Simulation summary

PET-OMAD-S (machine-learned potential) run on MoW3N4 in #38 finished: bulk modulus B = 350 GPa
PET-OMat-S (machine-learned potential) run on YGe2NbO8 in #119 finished: bulk modulus B = 172 GPa
PET-MAD-S 1.6 (machine-learned potential) run on CdZnSnSe4 in #82 finished: bulk modulus B = 33 GPa
HSE06 run on MnCoNiAl in F-43m finished: bulk modulus B = 135 GPa
PET-OMAD-S (machine-learned potential) run on Ca2Ga3Al in Cm finished: bulk modulus B = 51 GPa
MACE-MPA-0 (machine-learned potential) run on Al3InPAsSb2 in Cm finished: bulk modulus B = 59 GPa
PBEsol run on NbRu2Pt in P4/mmm finished: bulk modulus B = 300 GPa
SevenNet-l3i5+D3(BJ) (machine-learned potential) run on AgBiOSe in #129 finished: bulk modulus B = 82 GPa
PBEsol run on Ti4N in #221 finished: bulk modulus B = 170 GPa
PET-MAD-S 1.6+D3(BJ) (machine-learned potential) run on Bi2Se2ICl in #8 finished: bulk modulus B = 18 GPa
PBEsol run on Sc2AlN3 in #47 finished: bulk modulus B = 222 GPa
MACE-MPA-0 (machine-learned potential) run on KLiO in #139 finished: bulk modulus B = 25 GPa
r²SCAN run on SrPtSi3 in #107 finished: bulk modulus B = 107 GPa
PET-OMat-S (machine-learned potential) run on Ir2CuAl in #225 finished: bulk modulus B = 225 GPa
SevenNet-0 (machine-learned potential) run on MgAl2GeN4 in #6 finished: bulk modulus B = 175 GPa
PBEsol run on Ca2CdZnSe4 in #38 finished: bulk modulus B = 43 GPa